Computed values

r²SCAN+U predicts that tetragonal Fe1 Mg3 O4 (space group I4/mmm, #139) has a heat of formation of -2.63 eV atom⁻¹.
r²SCAN predicts that trigonal F6 Li2 Te1 (space group P-31m, #162) has a heat of formation of -2.61 eV atom⁻¹.
r²SCAN gives hexagonal O6 Sc1 Zr5 (space group P-62m, #189) a heat of formation of -2.92 eV atom⁻¹.
r²SCAN gives orthorhombic dimolybdenum nitride (Mo2N) (space group Cmcm, #63) a heat of formation of -0.35 eV atom⁻¹. When Mo2N (phase not stated) is measured, the formation enthalpy is -19.5 kcal/mol (298.15 K, combustion calorimetry).
r²SCAN gives tetragonal F6 Mg1 Zn2 (space group P4_2/mnm, #136) a heat of formation of -3.00 eV atom⁻¹.
r²SCAN+U gives tetragonal Cu1 Ni1 O2 (space group I4_1/amd, #141) a heat of formation of -0.95 eV atom⁻¹.
r²SCAN predicts that tetragonal Fe1 Ni12 Os1 Zn2 (space group P4/mmm, #123) has a heat of formation of -0.06 eV atom⁻¹.
r²SCAN predicts that CdAlAsS (space group Pmn21) has a heat of formation of -0.75 eV atom⁻¹.
r²SCAN predicts that monoclinic In1 O2 Rb1 (space group C2/c, #15) has a heat of formation of -1.55 eV atom⁻¹.
r²SCAN predicts that CsIrGa4Sb2 (space group P4/mmm) has a heat of formation of -0.39 eV atom⁻¹.
r²SCAN predicts that hexagonal Al1 H2 Ru1 Th1 (space group P6_3/mmc, #194) has a heat of formation of -0.56 eV atom⁻¹.
r²SCAN gives tetragonal Be1 K1 O4 V1 (space group I-4, #82) a heat of formation of -2.67 eV atom⁻¹.
r²SCAN predicts that LiY2SbO6 (space group R3) has a heat of formation of -2.80 eV atom⁻¹.
r²SCAN+rVV10 gives monoclinic As4 Ni1 Pd1 (space group P2_1/c, #14) a heat of formation of -0.31 eV atom⁻¹.
r²SCAN gives triclinic Cl12 Cr2 Na1 Tl3 V2 (space group P1, #1) a heat of formation of -1.50 eV atom⁻¹.
r²SCAN+rVV10 gives orthorhombic Li3 N5 W2 (space group Cmc2_1, #36) a heat of formation of -0.75 eV atom⁻¹.
r²SCAN gives tetragonal Bi1 Sn1 Ta9 W12 (space group P4/nmm, #129) a heat of formation of -0.07 eV atom⁻¹.
r²SCAN gives YNi3B2 (space group P6/mmm) a heat of formation of -0.46 eV atom⁻¹.
r²SCAN predicts that rhombohedral copper(I) nitrate (CuNO3) (space group R-3c, #167) has a heat of formation of -0.29 eV atom⁻¹.
r²SCAN gives VIr4Be3 (space group Pmmn) a heat of formation of -0.64 eV atom⁻¹.
r²SCAN gives orthorhombic Ca1 Ir1 La1 Sn1 (space group Pnma, #62) a heat of formation of -0.61 eV atom⁻¹.
HSE06 gives triclinic Cd7 Hg8 O16 Pd1 (space group P-1, #2) (no spin) a heat of formation of -0.63 eV atom⁻¹.
r²SCAN+rVV10 predicts that monoclinic Cd5 Mg2 S9 Zn2 (space group C2, #5) has a heat of formation of -1.01 eV atom⁻¹.
GGA-PBEsol predicts that Mo5ReSi2 (space group P4mm) has a heat of formation of -0.20 eV atom⁻¹.